First-principles data

At the r2SCAN meta-GGA level, the (110) face of CsIO3 (Pmn21) (d_slab = 15.0 Å) shows an ionization potential (IP) of 5.98 eV.
According to HISS+SOC, the (010) face of MgBaF4 (Cmcm) (d_slab = 14.4 Å) has an ionization potential (IP) of 10.60 eV.
According to DFT (PBEsol), the (001) face of SrP2 (P21/c) (d_slab = 8.9 Å) (remark: doubtful: the cells may differ in a second way, such as a distortion that only some of them made, so their differences needn't come from the stated change) has an ionization potential (IP) of 3.60 eV.
At the HSE06 hybrid DFT level, the (100) surface of Ga5PAs2Sb2 (I-4m2) (6.2 Å film) shows an ionization potential (IP) of 5.05 eV.
At the r2SCAN meta-GGA level, the (010) face of CaH2PbO2Br2 (Cm) (d_slab = 9.7 Å) shows an ionization potential (IP) of 5.97 eV.
At the r2SCAN meta-GGA level, the (11-20) face of Sn2Ge3SeTe4 (R3m) (d_slab = 6.4 Å) shows an ionization potential (IP) of 4.96 eV.
According to EV93, the (100) surface of Sc4GeO8 (C2/m) (10.1 Å film) has an ionization potential (IP) of 7.59 eV.
At the r2SCAN meta-GGA level, the (010) face of HgCu2SiS3Se (Cm) (d_slab = 3.9 Å) shows an ionization potential (IP) of 5.90 eV.
At the DFT-LDA level, the (100) surface of PbO (P212121) (7.9 Å film) shows an ionization potential (IP) of 4.86 eV.
According to r2SCAN meta-GGA, the (010) surface of Cd3S2Se (Cc) (3.6 Å film) has an ionization potential (IP) of 5.92 eV.
According to rev-vdW-DF2, the (010) face of FrSeO2F (P21/m) (d_slab = 16.5 Å) has an ionization potential (IP) of 6.56 eV.
According to HSE03, an atomically thin sheet of ZnLiCl3 (Cmc21) (2-layer-thick film) has an ionization potential (IP) of 8.60 eV.